thermal atomic layer deposition of Ir on Ir(111) from IrF6 and H2O, with IrF6 dosed first, doses: 10 Pa for 2 s then 100 Pa for 10 s, with 5 s purges
functional: a mean-field microkinetic model on rev-vdW-DF2 (worse than guessing on published processes)
remark: this model missed its lab check; no growth of Ir, with solid IrO2 favoured; that may be false, as this functional puts deposition too far uphill
net Ir growth per cycle (100 °C): 0.00 atoms/nm²
net Ir growth per cycle (200 °C): 0.00 atoms/nm²
net Ir growth per cycle (300 °C): 0.00 atoms/nm²